Relaxed structures from a DFT study of Mg on Si's site next to interstitial O in SiC (P63mc)

They can include metastable forms and reference structures, such as a clean host or a free molecule. Learned potentials proposed many of the starting structures, and made any amorphous part.

A periodic cell (C200MgOSi199), relaxed in HSE06:
401
Lattice="15.3642 0 0 -7.6821 13.3058 0 0 0 20.1129" pbc="T T T"
Si 9.22 0.003 -0.001
Si 12.289 0.003 -0.001
Si 10.755 2.662 0
Si -3.073 5.321 0.001
Si 9.219 5.321 0.001
Si -1.536 7.981 -0.001
Si 1.537 7.984 -0.001
Si 4.609 7.984 -0.001
Si 7.682 7.981 -0.001
Si 10.755 7.98 0.001
Si 0.002 10.646 -0.002
Si 3.073 10.646 0.002
Si 6.143 10.646 -0.002
C -0.004 0.007 1.876
C 3.073 0.011 1.872
C 6.15 0.007 1.876
C 9.22 0.006 1.884
C 12.289 0.006 1.884
C -1.539 2.668 1.882
C 1.53 2.674 1.868
C 4.615 2.674 1.868
C 7.684 2.668 1.882
C 10.755 2.666 1.886
C -3.074 5.326 1.887
C -0.003 5.33 1.881
C 3.073 5.331 1.877
C 6.148 5.33 1.881
C 9.219 5.326 1.887
C -4.609 7.985 1.885
C -1.537 7.986 1.884
C 1.536 7.989 1.885
C 4.609 7.989 1.885
C 7.683 7.986 1.884
C -6.147 10.648 1.879
C -3.072 10.648 1.879
C 0.002 10.649 1.881
C 3.073 10.649 1.887
C 6.143 10.649 1.881
Si -0.001 1.782 2.505
Si 3.073 1.799 2.48
Si 6.147 1.782 2.505
Si 9.218 1.78 2.514
Si 12.291 1.78 2.514
Si -1.537 4.441 2.513
Si 1.535 4.448 2.503
Si 4.61 4.448 2.503
Si 7.682 4.441 2.513
Si 10.755 4.439 2.516
Si -3.073 7.1 2.514
Si 0 7.103 2.512
Si 3.073 7.103 2.512
Si 6.146 7.103 2.512
Si 9.218 7.1 2.514
Si -4.609 9.76 2.5
Si -1.532 9.762 2.502
Si 1.537 9.763 2.514
Si 4.609 9.763 2.514
Si 7.678 9.762 2.502
Si -6.149 12.428 2.492
Si -3.07 12.428 2.492
Si 0.003 12.424 2.507
Si 3.073 12.424 2.514
Si 6.143 12.424 2.507
C 0 1.785 4.395
C 3.073 1.825 4.351
C 6.145 1.785 4.395
C 9.218 1.781 4.405
C 12.291 1.781 4.405
C -1.537 4.444 4.405
C 7.682 4.444 4.405
C 10.755 4.442 4.408
C 1.533 4.46 4.389
C 4.612 4.46 4.389
C -3.074 7.105 4.408
C -0.002 7.109 4.404
C 3.073 7.111 4.403
C 6.148 7.109 4.404
C 9.219 7.105 4.408
C -4.609 9.763 4.391
C -1.529 9.764 4.393
C 1.536 9.767 4.406
C 4.609 9.767 4.406
C 7.674 9.764 4.393
C -6.146 12.434 4.378
C -3.072 12.434 4.378
C 0.004 12.425 4.395
C 3.073 12.426 4.404
C 6.141 12.425 4.395
Si 3.073 0.066 4.941
Si 6.151 0.007 5.01
Si 9.219 0.007 5.025
Si 12.29 0.007 5.025
Si 15.358 0.007 5.01
Si -1.536 2.668 5.026
Si 1.534 2.689 5.003
Si 4.611 2.689 5.003
Si 7.681 2.668 5.026
Si 10.755 2.667 5.028
Si -3.073 5.328 5.028
Si -0.001 5.336 5.023
Si 3.073 5.337 5.02
Si 6.147 5.336 5.023
Si 9.218 5.328 5.028
Si -4.609 7.991 5.026
Si -1.537 7.993 5.025
Si 1.536 7.994 5.026
Si 4.609 7.994 5.026
Si 7.682 7.993 5.025
Si -3.061 10.652 4.978
Si 0.002 10.656 5.025
Si 3.073 10.654 5.027
Si 6.143 10.656 5.025
Si 9.206 10.652 4.978
C 3.073 0.106 6.79
C 6.156 0.001 6.887
C 9.22 0.005 6.91
C 12.29 0.005 6.91
C 15.353 0.001 6.887
C -1.536 2.668 6.912
C 1.532 2.702 6.875
C 4.613 2.701 6.875
C 7.681 2.668 6.912
C 10.755 2.667 6.914
C -3.074 5.331 6.915
C -0.005 5.343 6.907
C 3.073 5.341 6.905
C 6.15 5.343 6.907
C 9.219 5.331 6.915
C -4.609 7.995 6.921
C -1.543 8.003 6.914
C 1.534 7.995 6.913
C 4.611 7.995 6.913
C 7.688 8.002 6.914
C -6.143 10.66 6.877
C -3.076 10.66 6.877
C -0.007 10.654 6.916
C 3.073 10.652 6.914
C 6.152 10.654 6.916
Si -4.61 11.635 7.191
Si 1.499 0.936 7.512
Si 4.646 0.936 7.512
Si 7.684 0.891 7.545
Si 10.755 0.891 7.543
Si 13.826 0.891 7.545
Si -0.002 3.568 7.537
Si 3.073 3.562 7.526
Si 6.147 3.568 7.537
Si 9.218 3.552 7.543
Si 12.292 3.552 7.543
Si -1.539 6.222 7.541
Si 1.535 6.22 7.539
Si 4.61 6.22 7.539
Si 7.684 6.222 7.541
Si 10.755 6.213 7.546
Si -3.078 8.887 7.539
Si 0 8.881 7.543
Si 3.073 8.879 7.542
Si 6.145 8.881 7.543
Si 9.223 8.886 7.539
Si -1.545 11.548 7.538
Si 1.535 11.54 7.542
Si 4.61 11.54 7.542
Si 7.69 11.548 7.538
O -4.609 11.994 8.835
C 1.337 1.013 9.326
C 4.808 1.013 9.326
C 7.72 0.881 9.436
C 10.755 0.887 9.434
C 13.79 0.881 9.436
C -0.027 3.598 9.428
C 3.073 3.553 9.419
C 6.172 3.598 9.428
C 9.222 3.551 9.434
C 12.288 3.551 9.434
C -1.542 6.217 9.435
C 1.536 6.217 9.433
C 4.609 6.217 9.433
C 7.687 6.217 9.435
C 10.755 6.206 9.439
C -3.064 8.843 9.445
C 9.209 8.842 9.445
C 0.002 8.873 9.439
C 3.073 8.874 9.436
C 6.143 8.873 9.439
C -1.547 11.53 9.445
C 1.539 11.533 9.436
C 4.606 11.533 9.436
C 7.693 11.53 9.445
C -4.609 11.152 9.815
Si -0.008 0.033 10.04
Si 6.153 0.033 10.041
Si -1.538 2.662 10.048
Si 1.497 2.683 10.02
Si 4.648 2.683 10.02
Si 7.683 2.662 10.048
Si 3.073 5.318 10.048
Si 9.231 0.003 10.059
Si 12.279 0.003 10.059
Mg 3.073 0.279 10.054
Si 10.755 2.66 10.055
Si -3.072 5.318 10.058
Si -0.006 5.338 10.056
Si 6.151 5.338 10.056
Si 9.217 5.318 10.058
Si -1.514 7.964 10.068
Si 1.541 7.983 10.058
Si 4.604 7.983 10.058
Si 7.659 7.964 10.068
Si 10.755 7.964 10.075
Si 0.013 10.646 10.064
Si 3.073 10.643 10.059
Si 6.132 10.646 10.064
Si -2.914 10.533 10.22
Si 9.059 10.533 10.219
C 1.538 2.642 11.926
C 4.607 2.642 11.926
C 7.68 2.653 11.939
C 10.755 2.655 11.942
C 13.83 2.653 11.939
C 0.004 5.313 11.943
C 3.073 5.313 11.937
C 6.141 5.313 11.943
C 9.216 5.315 11.945
C 12.293 5.315 11.945
C 1.539 7.977 11.946
C 4.607 7.977 11.946
C 3.073 10.64 11.945
C -1.538 13.292 11.941
C 1.539 13.298 11.946
C 4.606 13.298 11.946
C 7.683 13.292 11.941
C -1.526 7.967 11.956
C 7.671 7.967 11.956
C 10.755 7.97 11.958
C 0.005 10.634 11.954
C 6.141 10.634 11.954
C -3.03 10.592 12.055
C 9.176 10.593 12.055
C -4.609 13.219 12.101
Si 3.073 1.741 12.567
Si 0.004 1.761 12.565
Si 6.141 1.761 12.565
Si 9.217 1.768 12.569
Si 12.293 1.768 12.569
Si -1.532 4.424 12.57
Si 1.541 4.415 12.563
Si 4.604 4.415 12.563
Si 7.678 4.424 12.57
Si 10.755 4.427 12.572
Si -3.067 7.082 12.583
Si 0.01 7.078 12.579
Si 3.073 7.084 12.571
Si 6.135 7.078 12.579
Si 9.212 7.082 12.583
Si -4.609 9.726 12.627
Si -1.496 9.722 12.635
Si 7.641 9.722 12.635
Si 1.543 9.75 12.578
Si 4.602 9.75 12.577
Si -6.161 12.395 12.615
Si -3.057 12.395 12.615
Si 0 12.415 12.574
Si 3.073 12.414 12.577
Si 6.145 12.415 12.574
C 0 1.763 14.462
C 3.073 1.764 14.467
C 6.146 1.763 14.462
C 9.219 1.768 14.462
C 12.291 1.768 14.462
C -1.536 4.427 14.462
C 1.537 4.423 14.458
C 4.608 4.423 14.458
C 7.681 4.427 14.462
C 10.755 4.429 14.464
C -3.07 7.089 14.473
C 0.005 7.085 14.47
C 3.073 7.087 14.463
C 6.141 7.085 14.47
C 9.216 7.089 14.473
C -4.609 9.744 14.502
C -1.517 9.736 14.506
C 1.54 9.749 14.469
C 4.605 9.749 14.469
C 7.662 9.736 14.506
C -6.165 12.397 14.503
C -3.054 12.397 14.503
C 0.004 12.409 14.469
C 3.073 12.412 14.467
C 6.142 12.409 14.469
Si 1.536 2.65 15.081
Si 4.609 2.65 15.081
Si 7.681 2.653 15.082
Si 10.755 2.654 15.083
Si 13.829 2.653 15.082
Si 0.004 5.31 15.083
Si 3.073 5.311 15.08
Si 6.142 5.31 15.083
Si 9.217 5.312 15.087
Si 12.293 5.312 15.087
Si -1.529 7.965 15.104
Si 1.539 7.975 15.088
Si 4.606 7.975 15.088
Si 7.674 7.965 15.104
Si 10.755 7.969 15.102
Si -3.062 10.63 15.111
Si 0.012 10.639 15.102
Si 3.073 10.639 15.09
Si 6.134 10.639 15.102
Si 9.207 10.63 15.111
Si -4.609 13.289 15.084
Si -1.529 13.298 15.098
Si 1.538 13.301 15.086
Si 4.608 13.301 15.086
Si 7.674 13.298 15.097
C 1.535 2.656 16.968
C 4.61 2.656 16.968
C 7.683 2.657 16.969
C 10.755 2.657 16.97
C 13.827 2.657 16.969
C 0.001 5.316 16.969
C 3.073 5.317 16.967
C 6.145 5.316 16.969
C 9.218 5.316 16.972
C 12.291 5.316 16.972
C -1.535 7.973 16.984
C 1.537 7.979 16.973
C 4.608 7.979 16.973
C 7.68 7.973 16.984
C 10.755 7.974 16.983
C -3.07 10.635 16.989
C 0.005 10.642 16.983
C 3.073 10.642 16.975
C 6.14 10.642 16.983
C 9.216 10.635 16.989
C -4.609 13.299 16.973
C -1.531 13.303 16.98
C 1.538 13.303 16.972
C 4.608 13.303 16.972
C 7.676 13.303 16.98
Si 1.536 0.883 17.597
Si 4.61 0.883 17.597
Si 7.685 0.886 17.602
Si 10.755 0.885 17.599
Si 13.825 0.886 17.602
Si -0.001 3.543 17.595
Si 3.073 3.544 17.593
Si 6.146 3.543 17.595
Si 9.218 3.543 17.599
Si 12.291 3.543 17.599
Si -1.536 6.2 17.603
Si 1.537 6.204 17.597
Si 4.609 6.204 17.597
Si 7.681 6.2 17.603
Si 10.755 6.2 17.604
Si -3.072 8.861 17.609
Si 0.002 8.866 17.605
Si 3.073 8.868 17.602
Si 6.143 8.866 17.605
Si 9.217 8.861 17.609
Si -4.609 11.527 17.605
Si -1.533 11.529 17.606
Si 1.539 11.531 17.605
Si 4.606 11.531 17.605
Si 7.679 11.529 17.606
C 1.535 0.889 19.486
C 4.611 0.889 19.486
C 7.685 0.89 19.491
C 10.755 0.889 19.491
C 13.824 0.89 19.491
C 3.073 3.55 19.484
C 9.219 3.548 19.491
C 12.29 3.548 19.491
C -0.004 3.55 19.485
C 6.149 3.55 19.485
C -1.538 6.207 19.493
C 1.535 6.21 19.488
C 4.61 6.21 19.488
C 7.683 6.207 19.493
C 10.755 6.206 19.494
C -3.073 8.867 19.497
C 0 8.87 19.494
C 3.073 8.871 19.493
C 6.145 8.87 19.494
C 9.218 8.867 19.497
C -4.609 11.532 19.493
C -1.535 11.532 19.494
C 1.538 11.534 19.494
C 4.607 11.534 19.494
C 7.68 11.532 19.494
Si -0.003 0.004 20.106
Si 3.073 0.004 20.103
Si 6.148 0.004 20.106
Si -1.538 2.663 20.11
Si 1.533 2.665 20.101
Si 4.612 2.665 20.101
Si 7.683 2.663 20.11
Si -0.001 5.323 20.109
Si 3.073 5.324 20.106
Si 6.146 5.323 20.109
Si -6.147 10.645 20.108
Si -3.072 10.645 20.108

A periodic cell (C200MgOSi199, charge -1, net moment 1 μB), relaxed in HSE06:
401
Lattice="15.3642 0 0 -7.6821 13.3058 0 0 0 20.1129" pbc="T T T"
Si 9.22 0.003 -0.001
Si 12.29 0.003 -0.001
Si -1.539 2.664 -0.002
Si 7.684 2.664 -0.002
Si 10.755 2.662 0
Si -3.073 5.322 0.001
Si 9.219 5.322 0.001
Si -1.537 7.982 -0.001
Si 1.536 7.984 -0.001
Si 4.609 7.984 -0.001
Si 7.682 7.982 -0.001
Si 10.755 7.981 0
Si 3.073 10.647 0.001
C -0.004 0.007 1.874
C 3.073 0.011 1.87
C 6.15 0.007 1.874
C 9.22 0.005 1.883
C 12.289 0.005 1.883
C -1.539 2.667 1.883
C 1.529 2.674 1.866
C 4.616 2.674 1.866
C 7.684 2.667 1.883
C 10.755 2.665 1.886
C -3.074 5.326 1.887
C -0.003 5.33 1.881
C 3.073 5.331 1.877
C 6.149 5.33 1.881
C 9.219 5.326 1.887
C -4.609 7.984 1.884
C -1.537 7.985 1.883
C 1.536 7.988 1.884
C 4.61 7.988 1.884
C 7.683 7.985 1.883
C -6.147 10.647 1.876
C -3.072 10.647 1.876
C 0.003 10.649 1.88
C 3.073 10.649 1.886
C 6.143 10.649 1.88
Si -0.001 1.781 2.506
Si 3.073 1.799 2.477
Si 6.146 1.781 2.506
Si 9.218 1.779 2.515
Si 12.291 1.779 2.515
Si -1.537 4.44 2.515
Si 1.535 4.447 2.504
Si 4.611 4.447 2.504
Si 7.682 4.44 2.515
Si 10.755 4.438 2.517
Si -3.073 7.1 2.515
Si -0.001 7.102 2.513
Si 3.073 7.103 2.512
Si 6.146 7.102 2.513
Si 9.219 7.1 2.515
Si -4.609 9.76 2.5
Si -1.532 9.761 2.503
Si 1.537 9.762 2.514
Si 4.609 9.762 2.514
Si 7.678 9.761 2.503
Si -6.149 12.426 2.492
Si -3.069 12.426 2.492
Si 0.002 12.423 2.508
Si 3.073 12.423 2.515
Si 6.144 12.423 2.508
C 3.073 1.827 4.343
C 0.001 1.783 4.395
C 6.145 1.783 4.395
C 9.218 1.78 4.406
C 12.292 1.78 4.406
C -1.537 4.442 4.406
C 7.682 4.442 4.406
C 10.755 4.44 4.408
C 1.534 4.458 4.389
C 4.612 4.458 4.389
C -3.074 7.103 4.408
C -0.002 7.107 4.404
C 3.073 7.109 4.402
C 6.147 7.107 4.404
C 9.219 7.103 4.408
C -4.609 9.761 4.389
C -1.528 9.761 4.39
C 1.536 9.765 4.406
C 4.609 9.765 4.406
C 7.674 9.761 4.39
C -6.147 12.431 4.373
C -3.072 12.43 4.373
C 0.003 12.423 4.395
C 3.073 12.424 4.404
C 6.142 12.423 4.395
Si 3.073 0.067 4.933
Si -0.002 0.005 5.014
Si 6.148 0.005 5.014
Si 9.218 0.005 5.027
Si 12.292 0.005 5.027
Si -1.534 2.666 5.029
Si 1.536 2.686 5.006
Si 4.609 2.686 5.006
Si 7.679 2.666 5.029
Si 10.755 2.665 5.03
Si -3.072 5.327 5.031
Si 0 5.334 5.025
Si 3.073 5.335 5.022
Si 6.146 5.334 5.025
Si 9.218 5.327 5.031
Si -4.609 7.99 5.03
Si -1.536 7.991 5.027
Si 1.536 7.992 5.028
Si 4.61 7.992 5.028
Si 7.682 7.991 5.027
Si -3.061 10.648 4.982
Si 9.206 10.648 4.982
Si 0.001 10.653 5.027
Si 3.073 10.652 5.029
Si 6.145 10.653 5.027
C 3.073 0.111 6.763
C 9.219 0.003 6.911
C 12.291 0.003 6.911
C -1.534 2.665 6.913
C 1.534 2.698 6.877
C 4.612 2.698 6.877
C 7.68 2.665 6.913
C 10.755 2.664 6.914
C -3.073 5.327 6.916
C -0.003 5.339 6.908
C 3.073 5.339 6.906
C 6.149 5.339 6.908
C 9.218 5.327 6.916
C -4.609 7.99 6.922
C -1.541 7.997 6.913
C 1.535 7.993 6.913
C 4.611 7.993 6.913
C 7.687 7.997 6.913
C -6.144 10.651 6.871
C -3.075 10.651 6.871
C -0.007 10.651 6.915
C 3.073 10.65 6.914
C 6.153 10.651 6.915
C -1.53 13.304 6.888
C 7.675 13.304 6.888
Si -4.609 11.634 7.2
Si 1.512 0.929 7.519
Si 4.634 0.929 7.519
Si 7.679 0.887 7.547
Si 10.755 0.887 7.544
Si 13.831 0.887 7.547
Si 9.216 3.549 7.545
Si 12.294 3.549 7.545
Si 0.002 3.562 7.542
Si 3.073 3.559 7.53
Si 6.143 3.562 7.542
Si -1.537 6.218 7.544
Si 1.536 6.217 7.541
Si 4.61 6.217 7.541
Si 7.682 6.218 7.544
Si 10.755 6.211 7.548
Si -3.077 8.883 7.548
Si -0.001 8.878 7.545
Si 3.073 8.876 7.543
Si 6.147 8.878 7.545
Si 9.223 8.883 7.548
Si -1.551 11.544 7.541
Si 1.533 11.537 7.544
Si 4.612 11.537 7.544
Si 7.697 11.544 7.541
O -4.609 12.06 8.773
C 1.352 1.008 9.333
C 4.793 1.008 9.333
C 7.716 0.877 9.437
C 10.755 0.883 9.435
C 13.794 0.877 9.437
C 9.221 3.545 9.435
C 12.289 3.545 9.435
C -0.02 3.59 9.432
C 3.073 3.555 9.422
C 6.166 3.59 9.432
C -1.535 6.204 9.435
C 1.537 6.215 9.434
C 4.609 6.215 9.434
C 7.681 6.204 9.435
C 10.755 6.2 9.439
C -3.046 8.82 9.447
C 9.192 8.82 9.447
C 0.003 8.869 9.438
C 3.073 8.872 9.436
C 6.143 8.869 9.438
C -1.55 11.525 9.442
C 1.537 11.529 9.437
C 4.608 11.529 9.437
C 7.696 11.525 9.442
C -4.609 11.164 9.777
Si 0.004 0.028 10.038
Si 6.141 0.028 10.038
Si -1.533 2.658 10.049
Si 1.508 2.671 10.027
Si 4.638 2.671 10.027
Si 7.679 2.658 10.049
Si 3.073 5.317 10.05
Si 9.227 0 10.058
Si 12.282 0 10.058
Mg 3.073 0.185 10.083
Si 10.755 2.657 10.054
Si -0.003 5.33 10.056
Si 6.148 5.33 10.056
Si 9.216 5.315 10.057
Si 12.294 5.315 10.057
Si -1.517 7.955 10.065
Si 1.54 7.983 10.058
Si 4.606 7.983 10.058
Si 7.662 7.955 10.065
Si 10.755 7.966 10.067
Si 0.002 10.645 10.061
Si 3.073 10.642 10.057
Si 6.144 10.645 10.061
Si -2.96 10.535 10.187
Si 9.106 10.535 10.187
C 1.54 2.649 11.934
C 4.606 2.649 11.934
C 7.679 2.653 11.94
C 10.755 2.655 11.942
C 13.83 2.653 11.94
C 0.004 5.316 11.945
C 3.073 5.316 11.94
C 6.141 5.316 11.945
C 9.216 5.315 11.944
C 12.293 5.315 11.944
C 1.539 7.978 11.946
C 4.607 7.978 11.946
C 3.073 10.64 11.945
C -1.54 13.295 11.941
C 1.538 13.298 11.946
C 4.607 13.298 11.946
C 7.686 13.295 11.941
C -1.525 7.968 11.956
C 7.671 7.968 11.956
C 10.755 7.971 11.954
C -3.035 10.6 12.039
C 0.003 10.635 11.952
C 6.143 10.635 11.952
C 9.181 10.6 12.039
C -4.609 13.269 12.137
Si 3.073 1.743 12.589
Si 0.009 1.762 12.565
Si 6.137 1.762 12.565
Si 9.216 1.768 12.567
Si 12.294 1.768 12.567
Si -1.532 4.425 12.568
Si 1.54 4.417 12.564
Si 4.606 4.417 12.564
Si 7.677 4.425 12.568
Si 10.755 4.428 12.569
Si -3.068 7.086 12.578
Si 0.008 7.082 12.578
Si 3.073 7.086 12.57
Si 6.138 7.082 12.578
Si 9.214 7.086 12.578
Si -4.609 9.737 12.613
Si -1.509 9.731 12.623
Si 7.654 9.731 12.623
Si 1.54 9.753 12.574
Si 4.605 9.753 12.574
Si -6.142 12.41 12.608
Si -3.077 12.41 12.608
Si -0.006 12.416 12.57
Si 3.073 12.415 12.574
Si 6.151 12.416 12.57
C 0.002 1.766 14.465
C 3.073 1.784 14.488
C 6.144 1.766 14.465
C 9.218 1.769 14.462
C 12.291 1.769 14.462
C -1.535 4.429 14.463
C 1.536 4.429 14.462
C 4.609 4.429 14.462
C 7.681 4.429 14.463
C 10.755 4.43 14.463
C -3.071 7.09 14.471
C 0.004 7.087 14.47
C 3.073 7.09 14.464
C 6.141 7.087 14.47
C 9.216 7.09 14.471
C -4.609 9.747 14.496
C -1.519 9.739 14.501
C 7.664 9.739 14.501
C 1.54 9.752 14.468
C 4.606 9.752 14.468
C -6.168 12.398 14.504
C -3.051 12.398 14.504
C 0.004 12.411 14.468
C 3.073 12.413 14.467
C 6.142 12.411 14.468
Si -1.533 2.654 15.08
Si 1.538 2.657 15.088
Si 4.608 2.657 15.088
Si 7.679 2.654 15.08
Si 10.755 2.655 15.081
Si 0.003 5.313 15.083
Si 3.073 5.314 15.08
Si 6.142 5.313 15.083
Si 9.217 5.315 15.084
Si 12.293 5.315 15.084
Si -1.53 7.969 15.099
Si 1.539 7.977 15.086
Si 4.607 7.977 15.086
Si 7.675 7.969 15.099
Si 10.755 7.974 15.097
Si -3.063 10.634 15.105
Si 0.009 10.64 15.097
Si 3.073 10.641 15.087
Si 6.137 10.64 15.097
Si 9.208 10.634 15.105
Si -4.609 13.296 15.073
Si -1.532 13.298 15.095
Si 1.537 13.301 15.083
Si 4.609 13.301 15.083
Si 7.677 13.298 15.095
C 6.152 -0.001 16.98
C 15.358 -0.001 16.98
C 1.533 2.66 16.975
C 4.613 2.66 16.975
C 7.684 2.659 16.969
C 10.755 2.659 16.969
C 13.826 2.659 16.969
C 0 5.319 16.97
C 3.073 5.32 16.968
C 6.146 5.319 16.97
C 9.219 5.317 16.972
C 12.291 5.317 16.972
C -1.535 7.975 16.982
C 1.537 7.981 16.973
C 4.608 7.981 16.973
C 7.681 7.975 16.982
C 10.755 7.975 16.981
C -3.07 10.635 16.988
C 0.005 10.643 16.98
C 3.073 10.643 16.974
C 6.141 10.643 16.98
C 9.216 10.635 16.988
C -4.609 13.302 16.971
C 1.538 13.304 16.972
C 4.608 13.304 16.972
Si 1.537 0.884 17.595
Si 4.609 0.884 17.595
Si 7.685 0.887 17.6
Si 10.755 0.886 17.598
Si 13.825 0.887 17.601
Si -0.002 3.546 17.597
Si 3.073 3.545 17.595
Si 6.148 3.546 17.597
Si 9.219 3.545 17.598
Si 12.291 3.545 17.598
Si -1.536 6.203 17.602
Si 1.536 6.206 17.597
Si 4.609 6.206 17.597
Si 7.682 6.203 17.602
Si 10.755 6.203 17.602
Si -3.073 8.864 17.607
Si 0.001 8.867 17.602
Si 3.073 8.869 17.6
Si 6.144 8.867 17.602
Si 9.218 8.864 17.607
Si -4.609 11.53 17.6
Si -1.535 11.53 17.603
Si 1.539 11.532 17.602
Si 4.607 11.532 17.602
Si 7.68 11.53 17.603
C 1.535 0.89 19.486
C 4.611 0.89 19.486
C 7.686 0.89 19.491
C 10.755 0.889 19.49
C 13.824 0.89 19.491
C 9.22 3.549 19.49
C 12.29 3.549 19.49
C -0.005 3.551 19.487
C 3.073 3.551 19.485
C 6.151 3.551 19.487
C -1.538 6.208 19.492
C 1.535 6.211 19.489
C 4.61 6.211 19.489
C 7.684 6.208 19.492
C 10.755 6.207 19.493
C -3.073 8.867 19.495
C 0 8.871 19.493
C 3.073 8.872 19.492
C 6.146 8.871 19.493
C 9.219 8.867 19.495
C -4.609 11.532 19.491
C -1.534 11.533 19.492
C 1.538 11.534 19.493
C 4.607 11.534 19.493
C 7.68 11.533 19.492
Si -0.002 0.004 20.105
Si 3.073 0.004 20.102
Si 6.148 0.004 20.105
Si 1.532 2.666 20.1
Si 4.613 2.666 20.1
Si -0.002 5.324 20.11
Si 3.073 5.325 20.107
Si 6.147 5.324 20.11
Si -6.146 10.645 20.106
Si -3.072 10.645 20.106
Si 0.002 10.646 20.11
Si 6.144 10.646 20.11
